Simulation summary

1. SiGe with an a-Ga0.9Si0.1O1.55 overlayer: r2SCAN meta-GGA (remark: a learned potential made the glass; this method failed its lab check) dielectric film density 4.501 g cm⁻³, ε_inf (insulator) 3.117
2. Ti5Ge3 on AlGaN2(10-10): r2SCAN meta-GGA interfacial energy per unit area (γ_int) 0.87 J/m2
3. film of cubic zirconium nitride (100) on hexagonal ruthenium (0001): r2SCAN+rVV10 interface separation energy 3.09 J/m2, shortest interfacial contact distance 2.29 angstrom, contact potential difference (CPD) -2.96 eV
4. film of cubic gallium phosphide (110) on spinel magnesium scandium sulfide (110): r2SCAN+rVV10 interface separation energy 0.70 J/m2, shortest interfacial contact distance 2.34 angstrom, interfacial dipole shift 0.46 eV
5. gallium antimonide with an a-Y0.9Si0.1O1.55 overlayer: r2SCAN with hybrid band edges (remark: a learned potential made the glass; this method failed its lab check) conduction band offset (barrier for electrons) 2.394 eV, valence band offset (barrier for holes) 3.114 eV
6. cubic magnesium selenide (100) covered by cubic ZrMo2 (100): r2SCAN+rVV10 with HSE06 band edges (remark: this method failed a lab check: a barrier's change between two metals on one substrate) Schottky barrier to the conduction band 0.68 eV, Schottky barrier to the valence band 1.86 eV
7. 4H-SiC with an a-La0.6Al0.4O0.91N0.39 overlayer: r2SCAN meta-GGA (remark: a learned potential made the glass) dielectric film density 5.128 g cm⁻³, ε_inf (insulator) 4.315
8. cubic gallium phosphide (110)/hexagonal tungsten disulfide (0001): r2SCAN+rVV10 with HSE06 band edges valence band lineup (film measured from the substrate) -0.33 eV, conduction band lineup (film measured from the substrate) 0.38 eV